Ca5 Sn1 Te6 (space group C2/m), electrons in the conduction band by r2SCAN + spin-orbit coupling => thermopower at 300 K for a doping level of 1e+18 cm⁻³ -495 uV/K, thermopower at 300 K for a doping level of 1e+19 cm⁻³ -300 uV/K, thermopower at 300 K for a doping level of 1e+20 cm⁻³ -125 uV/K, thermopower at 300 K for a doping level of 1e+21 cm⁻³ -26 uV/K
CALYO (space group I4mm), mobile holes (h⁺) by r2SCAN + spin-orbit coupling => thermopower at 300 K for a doping level of 1e+18 cm⁻³ 600 uV/K, thermopower at 300 K for a doping level of 1e+19 cm⁻³ 401 uV/K, thermopower at 300 K for a doping level of 1e+20 cm⁻³ 204 uV/K, thermopower at 300 K for a doping level of 1e+21 cm⁻³ 53 uV/K
zircon scandium vanadate, electrons in the conduction band by HSE06 + spin-orbit coupling => thermopower at 300 K for a doping level of 1e+18 cm⁻³ -504 uV/K, thermopower at 300 K for a doping level of 1e+19 cm⁻³ -308 uV/K, thermopower at 300 K for a doping level of 1e+20 cm⁻³ -132 uV/K, thermopower at 300 K for a doping level of 1e+21 cm⁻³ -35 uV/K
Sr(OH)I (space group Pnma), holes by r2SCAN + spin-orbit coupling => thermopower at 300 K for a doping level of 1e+18 cm⁻³ 652 uV/K, thermopower at 300 K for a doping level of 1e+19 cm⁻³ 456 uV/K, thermopower at 300 K for a doping level of 1e+20 cm⁻³ 268 uV/K, thermopower at 300 K for a doping level of 1e+21 cm⁻³ 90 uV/K
Al2 Ge1 Mg1 N4 (space group I-42m), electrons in the conduction band by HSE06 + spin-orbit coupling => thermopower at 300 K for a doping level of 1e+18 cm⁻³ -444 uV/K, thermopower at 300 K for a doping level of 1e+19 cm⁻³ -256 uV/K, thermopower at 300 K for a doping level of 1e+20 cm⁻³ -113 uV/K, thermopower at 300 K for a doping level of 1e+21 cm⁻³ -30 uV/K
zirconium titanate (space group P1), electrons in the conduction band by HSE06 + spin-orbit coupling (remark: The electrons are so heavy that they may hop rather than move in bands, which the calculation assumes) => thermopower at 300 K for a doping level of 1e+18 cm⁻³ -729 uV/K, thermopower at 300 K for a doping level of 1e+19 cm⁻³ -531 uV/K, thermopower at 300 K for a doping level of 1e+20 cm⁻³ -332 uV/K, thermopower at 300 K for a doping level of 1e+21 cm⁻³ -125 uV/K
CuAu-ordered Ga2AsP, mobile holes (h⁺) by r2SCAN + spin-orbit coupling => thermopower at 300 K for a doping level of 1e+18 cm⁻³ 454 uV/K, thermopower at 300 K for a doping level of 1e+19 cm⁻³ 265 uV/K, thermopower at 300 K for a doping level of 1e+20 cm⁻³ 116 uV/K, thermopower at 300 K for a doping level of 1e+21 cm⁻³ 40 uV/K
Ca4 Mg1 N6 Si2 (space group Fddd), mobile holes (h⁺) by r2SCAN + spin-orbit coupling => thermopower at 300 K for a doping level of 1e+18 cm⁻³ 671 uV/K, thermopower at 300 K for a doping level of 1e+19 cm⁻³ 473 uV/K, thermopower at 300 K for a doping level of 1e+20 cm⁻³ 276 uV/K, thermopower at 300 K for a doping level of 1e+21 cm⁻³ 83 uV/K
Cu3AuS2 (space group P1), holes by HSE06 + spin-orbit coupling => thermopower at 300 K for a doping level of 1e+18 cm⁻³ 428 uV/K, thermopower at 300 K for a doping level of 1e+19 cm⁻³ 234 uV/K, thermopower at 300 K for a doping level of 1e+20 cm⁻³ 79 uV/K, thermopower at 300 K for a doping level of 1e+21 cm⁻³ 29 uV/K
vacancy-ordered double perovskite cesium hexachlorozirconate, mobile holes (h⁺) by HSE06 + spin-orbit coupling => thermopower at 300 K for a doping level of 1e+18 cm⁻³ 735 uV/K, thermopower at 300 K for a doping level of 1e+19 cm⁻³ 537 uV/K, thermopower at 300 K for a doping level of 1e+20 cm⁻³ 341 uV/K, thermopower at 300 K for a doping level of 1e+21 cm⁻³ 153 uV/K
Ba2 F2 Te1 (space group I4/mmm), electrons in the conduction band by HSE06 + spin-orbit coupling => thermopower at 300 K for a doping level of 1e+18 cm⁻³ -445 uV/K, thermopower at 300 K for a doping level of 1e+19 cm⁻³ -252 uV/K, thermopower at 300 K for a doping level of 1e+20 cm⁻³ -96 uV/K, thermopower at 300 K for a doping level of 1e+21 cm⁻³ -32 uV/K
Al1 F4 In1 (space group C2/c), electrons in the conduction band by HSE06 + spin-orbit coupling => thermopower at 300 K for a doping level of 1e+18 cm⁻³ -618 uV/K, thermopower at 300 K for a doping level of 1e+19 cm⁻³ -420 uV/K, thermopower at 300 K for a doping level of 1e+20 cm⁻³ -222 uV/K, thermopower at 300 K for a doping level of 1e+21 cm⁻³ -47 uV/K
triclinic strontium pyrovanadate, electrons in the conduction band by r2SCAN + spin-orbit coupling (remark: The electrons are so heavy that they may hop rather than move in bands, which the calculation assumes) => thermopower at 300 K for a doping level of 1e+18 cm⁻³ -718 uV/K, thermopower at 300 K for a doping level of 1e+19 cm⁻³ -520 uV/K, thermopower at 300 K for a doping level of 1e+20 cm⁻³ -321 uV/K, thermopower at 300 K for a doping level of 1e+21 cm⁻³ -123 uV/K
Ge2 S1 Se3 (space group Cm), mobile holes (h⁺) by r2SCAN + spin-orbit coupling => thermopower at 300 K for a doping level of 1e+18 cm⁻³ 640 uV/K, thermopower at 300 K for a doping level of 1e+19 cm⁻³ 443 uV/K, thermopower at 300 K for a doping level of 1e+20 cm⁻³ 253 uV/K, thermopower at 300 K for a doping level of 1e+21 cm⁻³ 100 uV/K
gallium(III) arsenide, electrons in the conduction band by r2SCAN + spin-orbit coupling => thermopower at 300 K for a doping level of 1e+18 cm⁻³ -138 uV/K, thermopower at 300 K for a doping level of 1e+19 cm⁻³ -44 uV/K, thermopower at 300 K for a doping level of 1e+20 cm⁻³ -76 uV/K
lead sesquioxide (space group R-3), mobile holes (h⁺) by HSE06 + spin-orbit coupling => thermopower at 300 K for a doping level of 1e+18 cm⁻³ 669 uV/K, thermopower at 300 K for a doping level of 1e+19 cm⁻³ 471 uV/K, thermopower at 300 K for a doping level of 1e+20 cm⁻³ 273 uV/K, thermopower at 300 K for a doping level of 1e+21 cm⁻³ 88 uV/K
P1 S1 Se3 Y1 (space group P-1), electrons in the conduction band by r2SCAN + spin-orbit coupling => thermopower at 300 K for a doping level of 1e+18 cm⁻³ -544 uV/K, thermopower at 300 K for a doping level of 1e+19 cm⁻³ -347 uV/K, thermopower at 300 K for a doping level of 1e+20 cm⁻³ -165 uV/K, thermopower at 300 K for a doping level of 1e+21 cm⁻³ -45 uV/K
Ge3 La1 Ti1 (space group P6_3/mmc), mobile holes (h⁺) by HSE06 + spin-orbit coupling => thermopower at 300 K for a doping level of 1e+18 cm⁻³ -10 uV/K, thermopower at 300 K for a doping level of 1e+19 cm⁻³ -10 uV/K, thermopower at 300 K for a doping level of 1e+20 cm⁻³ -9 uV/K, thermopower at 300 K for a doping level of 1e+21 cm⁻³ 1 uV/K
cubic Rb2KInF6, electrons in the conduction band by HSE06 + spin-orbit coupling => thermopower at 300 K for a doping level of 1e+18 cm⁻³ -415 uV/K, thermopower at 300 K for a doping level of 1e+19 cm⁻³ -223 uV/K, thermopower at 300 K for a doping level of 1e+20 cm⁻³ -73 uV/K
orthorhombic lanthanum yttrium oxide (space group Pnma), electrons in the conduction band by r2SCAN + spin-orbit coupling => thermopower at 300 K for a doping level of 1e+18 cm⁻³ -655 uV/K, thermopower at 300 K for a doping level of 1e+19 cm⁻³ -457 uV/K, thermopower at 300 K for a doping level of 1e+20 cm⁻³ -264 uV/K, thermopower at 300 K for a doping level of 1e+21 cm⁻³ -112 uV/K
O7 Sn1 Sr1 Ta2 (space group I-4m2), mobile holes (h⁺) by HSE06 + spin-orbit coupling => thermopower at 300 K for a doping level of 1e+18 cm⁻³ 540 uV/K, thermopower at 300 K for a doping level of 1e+19 cm⁻³ 342 uV/K, thermopower at 300 K for a doping level of 1e+20 cm⁻³ 146 uV/K, thermopower at 300 K for a doping level of 1e+21 cm⁻³ 20 uV/K
As3 Ca3 Ga1 (space group Pnma), electrons in the conduction band by HSE06 + spin-orbit coupling => thermopower at 300 K for a doping level of 1e+18 cm⁻³ -465 uV/K, thermopower at 300 K for a doping level of 1e+19 cm⁻³ -270 uV/K, thermopower at 300 K for a doping level of 1e+20 cm⁻³ -97 uV/K, thermopower at 300 K for a doping level of 1e+21 cm⁻³ -16 uV/K
As2 Ba1 Mg1 (space group Fmm2), mobile holes (h⁺) by r2SCAN + spin-orbit coupling (remark: The undoped crystal's own electrons and holes change the coefficient by 10 μV/K or more up to 10²⁰ per cm³ at 300 K, up to 10²¹ at 600 K and up to 10²¹ at 900 K, and the second set's often at heavier doping and lower temperature too. Those values, of which some even have their sign reversed, hang on the gap, and on giving electrons and holes the same relaxation time. r2SCAN usually makes a gap too narrow. HSE06 gives these bands a gap of 0.12 eV) => thermopower at 300 K for a doping level of 1e+18 cm⁻³ -108 uV/K, thermopower at 300 K for a doping level of 1e+19 cm⁻³ -117 uV/K, thermopower at 300 K for a doping level of 1e+20 cm⁻³ -77 uV/K, thermopower at 300 K for a doping level of 1e+21 cm⁻³ 106 uV/K
In1 O6 Sr2 Ta1 (space group Fm-3m), electrons in the conduction band by r2SCAN + spin-orbit coupling => thermopower at 300 K for a doping level of 1e+18 cm⁻³ -701 uV/K, thermopower at 300 K for a doping level of 1e+19 cm⁻³ -503 uV/K, thermopower at 300 K for a doping level of 1e+20 cm⁻³ -310 uV/K, thermopower at 300 K for a doping level of 1e+21 cm⁻³ -149 uV/K
Ag2 Ga2 Se3 Te1 (space group C2), electrons in the conduction band by r2SCAN + spin-orbit coupling => thermopower at 300 K for a doping level of 1e+18 cm⁻³ -203 uV/K, thermopower at 300 K for a doping level of 1e+19 cm⁻³ -68 uV/K
Cs2NaErCl6 (space group Fm-3m), electrons by hybrid DFT (HSE06) => thermopower at 300 K for a doping level of 1e+18 cm⁻³ -638 uV/K, thermopower at 300 K for a doping level of 1e+19 cm⁻³ -441 uV/K, thermopower at 300 K for a doping level of 1e+20 cm⁻³ -248 uV/K, thermopower at 300 K for a doping level of 1e+21 cm⁻³ -94 uV/K
alpha-lanthanum sesquisulfide, mobile holes (h⁺) by HSE06 + spin-orbit coupling => thermopower at 300 K for a doping level of 1e+18 cm⁻³ 530 uV/K, thermopower at 300 K for a doping level of 1e+19 cm⁻³ 340 uV/K, thermopower at 300 K for a doping level of 1e+20 cm⁻³ 189 uV/K, thermopower at 300 K for a doping level of 1e+21 cm⁻³ 76 uV/K
Al2 La6 S14 Si1 (space group P3), mobile holes (h⁺) by r2SCAN + spin-orbit coupling => thermopower at 300 K for a doping level of 1e+18 cm⁻³ 506 uV/K, thermopower at 300 K for a doping level of 1e+19 cm⁻³ 311 uV/K, thermopower at 300 K for a doping level of 1e+20 cm⁻³ 144 uV/K, thermopower at 300 K for a doping level of 1e+21 cm⁻³ 39 uV/K
BiMgO3 (space group R3), electrons by r2SCAN + spin-orbit coupling (remark: The undoped crystal's own electrons and holes change the coefficient by 10 μV/K or more up to 10¹⁸ per cm³ at 900 K, and the second set's often at heavier doping and lower temperature too. Those values hang on the gap, and on giving electrons and holes the same relaxation time. r2SCAN usually makes a gap too narrow. HSE06 gives these bands a gap of 1.97 eV) => thermopower at 300 K for a doping level of 1e+18 cm⁻³ -539 uV/K, thermopower at 300 K for a doping level of 1e+19 cm⁻³ -342 uV/K, thermopower at 300 K for a doping level of 1e+20 cm⁻³ -160 uV/K, thermopower at 300 K for a doping level of 1e+21 cm⁻³ -48 uV/K
Ba2 Ge1 Se2 Te2 (space group P2_1/m), mobile holes (h⁺) by r2SCAN + spin-orbit coupling (remark: The undoped crystal's own electrons and holes change the coefficient by 10 μV/K or more up to 10¹⁸ per cm³ at 900 K, and the second set's often at heavier doping and lower temperature too. Those values hang on the gap, and on giving electrons and holes the same relaxation time. r2SCAN usually makes a gap too narrow. HSE06 gives these bands a gap of 1.42 eV) => thermopower at 300 K for a doping level of 1e+18 cm⁻³ 419 uV/K, thermopower at 300 K for a doping level of 1e+19 cm⁻³ 229 uV/K, thermopower at 300 K for a doping level of 1e+20 cm⁻³ 85 uV/K, thermopower at 300 K for a doping level of 1e+21 cm⁻³ 18 uV/K
MgTe (space group F-43m), electrons by HSE06 + spin-orbit coupling => thermopower at 300 K for a doping level of 1e+18 cm⁻³ -279 uV/K, thermopower at 300 K for a doping level of 1e+19 cm⁻³ -113 uV/K, thermopower at 300 K for a doping level of 1e+20 cm⁻³ -76 uV/K
BaNbVO6 (space group P3), holes by r2SCAN + spin-orbit coupling => thermopower at 300 K for a doping level of 1e+18 cm⁻³ 609 uV/K, thermopower at 300 K for a doping level of 1e+19 cm⁻³ 412 uV/K, thermopower at 300 K for a doping level of 1e+20 cm⁻³ 231 uV/K, thermopower at 300 K for a doping level of 1e+21 cm⁻³ 126 uV/K